First-principles data

BaTiO3 (space group Pmm2), F substituting for O (site 2 of 3), under +0.8% of biaxial strain in the (100) plane, 1 in 24 by DFT (PBEsol) → ΔE_sub -0.5 eV
rhombohedral ordered Sn0.25Si0.75 (space group R3, #146), point defect As_Sn (site 3 of 3), 1 in 6 by DFT (PBE) → ΔE_sub 0.1 eV
monoclinic Y2Te5 (space group P21/m, #11), point defect Se_Te (site 4 of 5), 1 in 20 by PBE+D3(BJ) → ΔE_sub -0.4 eV
monoclinic Cd6SSe5 (space group Cm, #8), point defect Te_Se (site 4 of 5), 1 in 15 by MS2 (remark: doubtful: it includes the strain energy of another functional's geometry) → ΔE_sub 0.5 eV
monoclinic SnGe2Sb2Te6 (space group Cm, #8), point defect Ga_Ge (site 1 of 2), 1 in 6 by rVV10 → ΔE_sub -0.3 eV
rhombohedral GaFeO3 (space group R32, #155), point defect Cd_Ga, 1 in 8 by DFT (PBE) (remark: not the ground state; doubtful) → ΔE_sub 2.1 eV
triclinic InAl5P6 (space group P1, #1), point defect Ga_Al (site 1 of 5), 1 in 10 by DFT (PBE) → ΔE_sub 0.5 eV
orthorhombic ordered Sn0.5Ge0.5O2 (space group Cmmm, #65), point defect In_Ge, 1 in 4 by PBEsol+D3(BJ)-ATM → ΔE_sub 2.3 eV
rhombohedral ordered Na0.5Li0.5NbO3 (space group R3, #146), point defect Hg_Li, 1 in 4 by MACE-MPA-0+D3(BJ) (machine-learned potential) → ΔE_sub 3.9 eV
orthorhombic KY2CuS4 (space group Cmcm, #63), point defect Pd_Cu, 1 in 4 by MACE-MPA-0 (machine-learned potential) → ΔE_sub 0.4 eV
tetragonal silica (SiO2) (space group I41/amd, #141), point defect Ge_Si, 1 in 10 by SevenNet-0+D3(BJ) (machine-learned potential) → ΔE_sub 3.4 eV
CuAu-ordered GaAlN2 (space group P-4m2), S substituting for N, 1 in 16 by revPBE+D3(BJ) (remark: doubtful: it includes the strain energy of another functional's geometry) → ΔE_sub 2.1 eV
alpha-silicon nitride (space group P31c, #159), point defect C_N (site 4 of 4), 1 in 16 by vdW-DF2 (remark: doubtful: it includes the strain energy of another functional's geometry) → ΔE_sub 3.4 eV
triclinic Ga2AlAs3 (space group P1, #1), point defect Ge_Al (site 1 of 2), 1 in 4 by r2SCAN meta-GGA (remark: doubtful: it includes the strain energy of another functional's geometry) → ΔE_sub 2.0 eV
trigonal In2GaAsSb2 (space group P3m1, #156), point defect Si_Sb (next to 1 Ga and 3 In), 1 in 12 by DFT (PBEsol) (remark: doubtful) → ΔE_sub 0.7 eV
hexagonal TaMoO4 (space group P-6m2, #187), point defect Sb_Mo, 1 in 4 by PET-OMAD-S (machine-learned potential) (remark: doubtful: it includes the strain energy of another functional's geometry) → ΔE_sub 5.7 eV